Calculated properties

* Ga2S2Se quintuple layer of α-In2Se3 type (S-Ga-Se-Ga-S from the top), geometry optimized from a polar guess, CN 4 metal at the bottom and CN 6 metal at the top: GGA-PBEsol (remark: not checked against measurements) lattice constant 3.635 Å, thickness between its outer atomic planes 6.11 Å, height of the middle anion above the metals' mean 0.352 Å, out-of-plane 2D polarization (positive upward) -11.68 pC/m, electrostatic potential step (vacuum above minus below) -1.319 V